Simulation summary

With HSE06, we obtain for the (O$_{i}$ + N$_{Ge}$) complex in Ge (at the measured lattice, charge 0, spin 1/2, about C1 symmetry, nucleus: Ge with 4 Ge at 2.45 Å, 4.01 Å from the atom with the most spin) (remark: the isotropic part lacks core polarization) an isotropic hyperfine coupling A$_{iso}$ of the ⁷³Ge nucleus of -17.2 MHz and an anisotropic ⁷³Ge hyperfine coupling constant b (A∥ = a + 2b) of -1.94 MHz.